Computed values

| compound | space group | system | method | shortest Sb–C separation, defect charge +1 [angstrom] | off-center displacement of Sb (charge state +1) [angstrom] |
|---|---|---|---|---|---|
| 3C-SiC | F-43m, no. 216 | point defect Sb_Si | DD-RSH-CAM | 2.05 | 0.00 |